According to r²SCAN + spin-orbit coupling, CoNiB2 (Amm2) has a magneto-crystalline anisotropy energy density K_MCA of 0.0074 MJ/m³ and an anisotropy energy E_ani of 0.0014 meV per magnetic atom.

According to r²SCAN + spin-orbit coupling, Ba2GdNbO6 (I4/m) has an orbital contribution to the Gd magnetic moment with spins oriented along the c axis of 0.017 Bohr magnetons and an orbital moment μ_L of Gd with magnetisation parallel to [110] of 0.017 Bohr magnetons.

According to DFT (r2SCAN), Ir2CrGe (I4/mmm) has an electric field gradient V_zz at Ir of 11.3 ×10²¹ V/m², an EFG asymmetry parameter η at the Ir site of 0.00, an abs(C_Q) for Ir of 223 MHz and a highest NQR transition frequency for Ir of 111 MHz.

At the r²SCAN + spin-orbit coupling level, NiRh2Ir (I4/mmm) shows a magneto-crystalline anisotropy energy density K_MCA of 1.74 MJ/m³ and an anisotropy energy E_ani of 0.57 meV per magnetic atom.

According to r²SCAN with HSE06 band edges, a W-on-Zr antisite defect in cubic zirconium tungstate (P213) (remark: further charges may be stable) has a 0–0 transition energy for hole capture starting from charge state +1 of 3.09 eV, a relaxation energy E_rel (hole capture, initial charge +1) of 0.70 eV, a mean phonon energy ħω for hole capture at q = +1 of 108 meV, a classical barrier for nonradiative hole capture in charge state +1 of 2.06 eV, a free-to-bound emission peak (radiative hole capture, initial q = +1) of 2.39 eV and a photoluminescence linewidth at 300 K for recombination of a valence-band hole with the defect in charge state +1 of 0.66 eV.

According to DFT (r2SCAN), a film of Be3Zr on SiO2 (remark: a learned potential made the glass) has a rigid work of separation of 2.394 J/m2.

At the r²SCAN+rVV10 shifted to the HSE06 gap level, CoSBr (Pmmn) shows a refractive index at 589 nm of 3.28.

At the DFT (r2SCAN) level, the 193Ir Mössbauer spectrum of Ca4IrAg (C2/c) shows an Ir IS vs. Ir metal of 1.74 mm/s, a ΔE_Q(Ir) of -4.70 mm/s, an electric field gradient V_zz at Ir of -30.4 ×10²¹ V/m² and an EFG asymmetry parameter η at the Ir site of 0.10.

At the r²SCAN+rVV10 level, La7IrI12 (R-3) shows an electric field gradient V_zz at Ir of 46.4 ×10²¹ V/m², an EFG asymmetry parameter η at the Ir site of 0.25, an abs(C_Q) for Ir of 916 MHz and a highest NQR transition frequency for Ir of 463 MHz.

At the DFT (r2SCAN) level, the 193Ir Mössbauer parameters of Mg4IrPd3 (P4/mmm) shows a ΔE_Q(Ir) of 1.21 mm/s, an electric field gradient V_zz at Ir of 7.81 ×10²¹ V/m² and an EFG asymmetry parameter η at the Ir site of 0.00.

At the DFT (r2SCAN) level, the 197Au Mössbauer parameters of YAuIn5 (P4/mmm) shows a ΔE_Q(Au) of 0.32 mm/s, an electric field gradient V_zz at Au of 2.99 ×10²¹ V/m² and an EFG asymmetry parameter η at the Au site of 0.00.

According to DFT (r2SCAN), LaYGaGe (Amm2) has a net magnetization of 0.00 Bohr magnetons per atom.

At the DD-RSH-CAM level, interstitial H in In3AlSb4 (P-43m) shows a trap level E_t − E_v (1+/1−) of 0.49 eV and a trap depth E_c − E_t (1+/1−) of 0.43 eV.

According to r²SCAN + spin-orbit coupling, Ta3Fe2 (P4/mmm) has a magneto-crystalline anisotropy energy density K_MCA of -0.014 MJ/m³ and an anisotropy energy E_ani of -0.0033 meV per magnetic atom.

At the r²SCAN with HSE06 band edges level, a C substitutional on O in KMgP3O9 (P-6c2) (site 12l at 0.07 0.41 0.12) shows a trap level E_t − E_v (2+/1+) of 1.36 eV.

At the DFT (r2SCAN) level, a substitutionally disordered alloy of Ir0.25Ti0.75O2 (P42/mnm) shows a formation energy of -2.69 eV atom⁻¹.

According to DFT (r2SCAN), MoIrPt2 (Pmm2) has an EFG asymmetry parameter η at the Mo site of 0.47, an electric field gradient V_zz at Ir of -3.26 ×10²¹ V/m² and an EFG asymmetry parameter η at the Ir site of 0.04.

According to r²SCAN+rVV10, Ba2PdPtBi4 (Amm2) has an electric field gradient V_zz at Pt of -3.32 ×10²¹ V/m² and an EFG asymmetry parameter η at the Pt site of 0.11.

According to r²SCAN+rVV10, CsKTlBi (F-43m) has a DOS at the Fermi level (SOC included) of 0.19 per eV per atom.

According to DFT (r2SCAN), a neutral Si vacancy in chalcopyrite ZnSiAs2 (I-42d) (Si-rich) (remark: ends as As on Si's site beside a vacancy of As) has an energy of formation of 2.73 eV.

According to DFT (r2SCAN), CuBSe2 (C2/m) has a hyperbolic bandwidth of 0.73 eV.

At the DFT (r2SCAN) level, CsAlF4·2H2O (C2/c) (at 300 K) shows a percent 4-phonon contribution to τ⁻¹ of heat-carrying phonons of 11 and a coherence contribution to lattice thermal conductivity in percent of 35.

At the DFT (r2SCAN) level, HfTi3Mn2 (P4/mmm) shows a Curie temperature of 1090 K, a magnetic ordering temperature in the mean-field approximation of 1370 K, a Weiss temperature of 1370 K and a bandwidth of spin-wave excitations of 439 meV.

At the r²SCAN with HSE06 band edges level, an O interstitial in ilmenite-type LN shows a trap level E_t − E_v (3+/2+) of 1.18 eV.

At the r²SCAN with HSE06 band edges level, interstitial Hf in Ba3Hf2O7 (I4/mmm) (in the growth that favours it most) shows a formation energy ΔE_f with the Fermi level at the center of the bandgap of 0.89 eV.

According to SCAN, bcc metallic lithium has a bulk modulus B_0 of 13 GPa. In the lab, it shows a bulk modulus of 11.556 GPa (isothermal, piston-cylinder compression).

According to DFT (r2SCAN), BaRhZn (P4/nmm) has a V/N of 29.3 Å3/atom.

According to hybrid DFT (HSE06), SrZnIO6 (P312) has a calculated E_g of 0.38 eV.

At the r²SCAN + spin-orbit coupling level, NiPt2Zn (Cmmm) shows an orbital contribution to the Ni magnetic moment with spins oriented along the c axis of 0.023 Bohr magnetons, an orbital contribution to the Pt magnetic moment with spins oriented along the c axis of 0.046 Bohr magnetons and a m_orb(Ni) for M ∥ b of 0.052 Bohr magnetons.

At the DFT (r2SCAN) level, Cr2NiPd8 (C2/m) shows an average Bader volume of Cr of 10.7 Å^3, an average Bader volume of Ni of 11.4 Å^3 and an average Bader volume of Pd of 15.8 Å^3.

At the DFT (r2SCAN) level, NdTaO4 (C2/c) shows a polaronic hole mass of 7.1 m_0.

According to r²SCAN+rVV10 with HSE06 band edges, a C substitutional on O in Te2SO7 (Pmn21) (site 4b at 0.24 0.91 0.87) (remark: further charges may be stable) has an emission bandwidth at 300 K for electron capture by a center of charge +2 of 0.67 eV.